H_i near the Al2O3/InAs(001) interface with In termination, 2.0 Å into the InAs from interface 2, the lower cation-terminated (001) face of InAs against Al2O3, bonded to 1 As at charge +1, bonded to 1 In at charge -1 by TASK (remark: one site in one model; one charge is only metastable; includes a wider rearrangement of the stack; not converged with the cell's size; the same calculation in HSE06 missed its lab check) => transition level above valence band of InAs (+1/0) 1.53 eV, transition level above valence band of InAs (+1/-1) 0.94 eV
near-interface In_As in the HfO2/In-terminated InAs(001) system, 8.2 Å from interface 1 toward the InAs bulk, top cation-terminated (001) InAs/HfO2 boundary, bonds to 4 In by r²SCAN (remark: one site in one model; one charge is only metastable; the same calculation in HSE06 missed its lab check) => transition level above valence band of InAs (+1/0) 0.07 eV, transition level above valence band of InAs (0/-1) 0.37 eV, transition level above valence band of InAs (-1/-2) 0.70 eV